DFT results

Cu₇Ag [Fm3̄m] by GGA-PBEsol -> density of states within about 0.2 eV of the Fermi level 0.318 states/eV per atom
TaNbTi₄Mo₂ [P4̄m2] by r²SCAN -> density of states within about 0.2 eV of the Fermi level 1.750 states/eV per atom